First-principles data

ordered Ta0.75Nb0.25C in R-3m, N_C center (site 4 of 5), 12.5% N substitution; r2SCAN; lattice parameter a: 3.156 Å; unit cell dimension c: 61.80 Å; doped-site bond distance d_avg, averaged over the 6 nearest neighbours: 2.269 Å; ΔV_atom/V_atom: -0.355 %
Br2 Li5 N1 in Immm, Se_Br center, 1/8 substitution; r2SCAN; lattice parameter a: 3.921 Å; lattice parameter b: 5.999 Å; unit cell dimension c: 11.52 Å; doped-site bond distance d_avg, averaged over the 6 nearest neighbours: 2.549 Å; ΔV_atom/V_atom: -1.336 %